DFT results

- Si-site C complexed with H in the vicinity of the Si(001)–SiO2 interface, 3.8 Å from interface 1 on the Si side: HSE06 (remark: one site in one model; this method missed its lab check) isotropic Si-29 hyperfine coupling of the atom with the most spin (charge state 0) -154.0 MHz